Simulation summary

r²SCAN+rVV10 gives AlMnNiRu (F-43m) (uniaxial strain ε = +0.75% along [001]) a total magnetic moment per atom of 1.0 μB per atom.